Calculated properties

| crystal | space group | case | functional | remark | surface energy [J/m^2] |
|---|---|---|---|---|---|
| NbSe4 | P4/mcc | (100) surface, 11.8 Å film | DFT-PBEsol | - | 0.19 |
| AlAuNiZr | No. 164 | (10-10) slab, 3.7 Å film | HISS+SOC | doubtful: it includes the strain energy of another functional's geometry | 2.29 |
| Au4PdCa5 | No. 123 | (110) slab, 10.0 Å film | DFT-PBEsol | - | 0.73 |
| VNbO4 | C2/m | (110) surface, 11.0 Å film | r²SCAN+D3(BJ)-ATM | doubtful: it includes the strain energy of another functional's geometry | 0.98 |
| SnV4C2Se | No. 187 | (11-20) slab, 6.2 Å film | HISS | doubtful: it includes the strain energy of another functional's geometry | 1.79 |
| IrSbTe | No. 198 | (001) slab, 12.8 Å film | vdW-DF-cx | doubtful: it includes the strain energy of another functional's geometry | 1.32 |
| Co6Ru | No. 148 | (10-11) slab, 12.4 Å film | SevenNet-l3i5 (machine-learned potential) | - | 2.92 |
| AgLaSrSTe2 | No. 63 | (010) slab, 7.2 Å film | DFT-PBEsol | - | 0.53 |
| MgZrRh | Pnma | (001) surface, 8.2 Å film | DFT (r2SCAN) | - | 1.76 |
| HfTi4N5 | Immm | (010) surface, 8.6 Å film | PET-OMat-S (machine-learned potential) | - | 1.11 |
| Pd2YMg | No. 123 | (110) slab, 4.8 Å film | DFT-PBEsol | - | 1.09 |
| Hf2TiNi | P4/mmm | (110) surface, 11.0 Å film | DFT (LDA) | doubtful: it includes the strain energy of another functional's geometry | 1.94 |
| Sr2Ag2PBi | No. 156 | (11-20) slab, 9.3 Å film | DFT (r2SCAN) | doubtful: it includes the strain energy of another functional's geometry | 0.56 |
| Mg3Y2Au4 | P-3m1 | (11-20) surface, 9.5 Å film | MS0 | doubtful: it includes the strain energy of another functional's geometry | 1.11 |
| Sc5PS4 | No. 71 | (001) slab, 9.1 Å film | DFT-PBEsol | - | 1.23 |
| GaCo4Mn3 | No. 139 | (100) slab, 6.0 Å film | DFT-PBEsol | - | 2.68 |
| Al4Cu | No. 166 | (10-11) slab, 9.7 Å film | DFT (r2SCAN) | - | 1.03 |
| NiZr2Ge2 | No. 12 | (010) slab, 7.9 Å film | SG4 | doubtful: it includes the strain energy of another functional's geometry | 2.32 |
| CrCo5 | C2/m | (100) surface, 7.3 Å film | DFT-PBEsol | doubtful | 3.12 |
| Au3Pd4Ta2 | No. 12 | (100) slab, 8.4 Å film | r²SCAN+SOC | doubtful: it includes the strain energy of another functional's geometry | 2.36 |
| Mg8SiSn3 | Pm-3m | (111) surface, 11.5 Å film | OFR2 | doubtful: it includes the strain energy of another functional's geometry | 0.56 |
| Al2In3N3P2 | No. 8 | (010) slab, 7.2 Å film | r²SCAN+rVV10 | - | 1.07 |
| Ni2SrP2 | No. 139 | (100) slab, 7.8 Å film | DFT-PBEsol | - | 1.03 |
| La2ScZn | P4mm | (110) surface, 5.0 Å film | SevenNet-l3i5 (machine-learned potential) | - | 0.56 |
| ZrIrGa2 | Cmcm | (010) surface, 9.7 Å film | DFT-PBEsol | - | 1.73 |
| Ga3AuLa3Ge2 | No. 189 | (10-10) slab, 12.6 Å film | vdW-DF2 | doubtful: it includes the strain energy of another functional's geometry | 0.59 |
| ZnMgSr | No. 187 | (11-20) slab, 12.0 Å film | r²SCAN-L | doubtful: it includes the strain energy of another functional's geometry | 0.64 |
| ordered Cs0.5Li0.5CuBr2 | No. 23 | (010) slab, 12.5 Å film | r²SCAN+D4+SOC | doubtful: it includes the strain energy of another functional's geometry | 0.14 |
| In2GeS | I-42d | (110) surface, 4.2 Å film | hybrid DFT (HSE06) | - | 0.35 |
| CuSr2P2O8 | No. 12 | (001) slab, 6.3 Å film | PBEsol+SOC | not the ground state; doubtful: it includes the strain energy of another functional's geometry | 0.37 |
| ZnTi8Sb2 | No. 12 | (001) slab, 19.1 Å film | MACE-MPA-0 (machine-learned potential) | - | 1.22 |
| GaPtSr | No. 187 | (11-20) slab, 4.3 Å film | DFT (r2SCAN) | - | 0.82 |